In experiments on unstrained Si (phase not stated), the electron mass is 0.19 m_e (smallest effective mass). We ran DFT (PBE) on monoclinic Si (C2/m) (+1.2% uniaxial strain along [100]) (remark: doubtful) and found that its conduction-band effective mass is 0.30 m_e.
We ran r²SCAN+D4 on orthorhombic Cd2Mg2S3Te (Pmmm) (at 4 GPa) and found that its DOS within ~0.2 eV of E_F is 0.053 states/eV per atom.